Formula	Space group	Case	Functional	Remark	Result
Ba2MgS3	Immm	-	DD-r2SCANH	-	calculated smallest direct gap 3.619 eV
SrSiN₂	I4̄2d	-	PET-OMat-S+D3(BJ) (machine-learned potential)	-	lowest optical phonon at the zone centre (negative if imaginary) 135.9 cm⁻¹
Ta2Mo3Ni	R-3m	-	PET-OMat-S (machine-learned potential)	-	formation energy 0.0 eV per atom
Mg₃Zn₄Te₇	R3m	-	HSE06 hybrid DFT	-	mean electron effective mass 0.14 electron masses
InRhTe₂	R3̄m	same cell size and shape as AuRhTe₂	MS1	-	density of states within about 0.2 eV of the Fermi level 0.407 states/eV per atom; mean Fermi velocity 5.799 10⁵ m/s
Cs2AuH	R-3m	-	PET-MAD-S 1.6 (machine-learned potential)	-	bulk modulus 9 GPa
BaTaNbO₆	Cm	uniaxial strain ε = +0.75% along [001]	DFT (PBEsol)	-	volume 16 Å³ per atom
InAl₃PSb₃	R3m	uniaxial strain ε = -2% along [112̄0]	DFT (PBEsol)	-	energy relative to the unstrained cell 2.885 meV/atom; uniaxial stress, positive in tension -1.655 GPa
In₄Ga₂P₃As₃	P3m1	under 4 GPa	PET-OMat-S (machine-learned potential)	without LO-TO splitting	highest zone-center phonon frequency 366 cm⁻¹
ScRu3B2	P6/mmm	-	HSE06 hybrid DFT	-	formation energy -0.6 eV per atom
Y₄Se₃S₃	Pmc2₁	same cell size and shape as La₄Se₃S₃	HSE06 hybrid DFT	-	mean distance to the nearest neighbour 2.844 Å; mean distance from the Y site to its first shell of neighbours 3.043 Å
MgHg₂BeTe₄	P4̄m2	-	r2SCAN meta-GGA	-	mean electron effective mass 0.10 electron masses
Ca₂AuCuP₂	P6̄m2	+1% (101̄0) biaxial strain, out-of-plane dimension fixed	r2SCAN meta-GGA	-	lowest optical phonon at the zone centre (negative if imaginary) 73.00 cm⁻¹
HfNi₆Ga	P4/mmm	-	DFT (PBEsol)	-	bulk modulus 205 GPa
MgYZn2Ga	I-4m2	-	DFT (PBEsol)	-	density of states within about 0.2 eV of the Fermi level 0.459 states/eV per atom
Ba₂CaO₃	Immm	-	mBEEF	-	calculated band gap 2.8 eV
HfMoSe2Te2	P3m1	-	DFT-LDA	-	formation energy -0.6 eV per atom
InSiTe2S	C2	at 2 GPa	HSE06+D3(BJ)	-	volume 25 Å³ per atom
N₂SeS₂O₂	C2/c	under 1 GPa	r2SCAN+D3(BJ)	without LO-TO splitting	highest zone-center phonon frequency 1211 cm⁻¹
Y6InSnC2	Fm-3m	on the lattice of Y6SnGeC2	r2SCAN meta-GGA	-	lowest optical phonon at the zone centre (negative if imaginary) 61.34 cm⁻¹
Ti2PbO2	I4/mmm	-	r2SCAN meta-GGA	-	net magnetic moment 0.3 μB per atom
Ba₄Cd₂BiAsSb₂	Pm	-	DFT (PBEsol)	-	lowest optical phonon at the zone centre (negative if imaginary) 42.90 cm⁻¹
LuTiSn	P4/nmm	-	N12	-	volume 22 Å³ per atom
Ta₄Nb₂Mo₅W	I4/mmm	-	DFT (PBEsol)	-	density of states within about 0.4 eV of the Fermi level 0.705 states/eV per atom; shear modulus (Hill average) 86.21 GPa; Young's modulus (Hill average) 231.4 GPa; highest zone-centre vibration of the computed cell 254.9 cm⁻¹; energy of mixing from Ta2NbMo3 and Ta2NbW3 in the P4/mmm structure 0.768 meV/atom; Poisson's ratio (Hill average) 0.342
Cs₂PtH₄	I4/mmm	-	DD-PBE0	-	calculated smallest direct gap 5.103 eV
HfCuGa₂	P4/mmm	same cell size and shape as TaCuGa₂	r2SCAN meta-GGA	-	resistivity at 300 K 11 μΩ cm
PtSi2	Fm-3m	on the lattice of NiSi2	DFT (PBEsol)	-	density of states within about 0.2 eV of the Fermi level 0.274 states/eV per atom; mean Fermi velocity 5.754 10⁵ m/s; Drude plasma energy (mean over directions) 4.834 eV; resistivity times mean free path, ρλ (mean over directions) 16.78 10⁻¹⁶ Ω m²
MgScAu₂Si₂	P6̄m2	-	PET-OMAD-S (machine-learned potential)	-	volume 17 Å³ per atom
chalcopyrite CuAlSe₂	I4̄2d	uniaxial strain ε = +1.5% along [110]	LC-ωPBE	-	lowest optical phonon at the zone centre (negative if imaginary) 67.29 cm⁻¹
Al₅P₃As₂	Imm2	-	r2SCAN meta-GGA	-	calculated smallest direct gap 1.815 eV
CsIrTe₂	R3̄m	-	DFT (PBEsol)	doubtful	static dielectric constant 16
Ta2NbW3	Cmmm	-	PBEsol+DMFT	-	calculated band gap 0.0 eV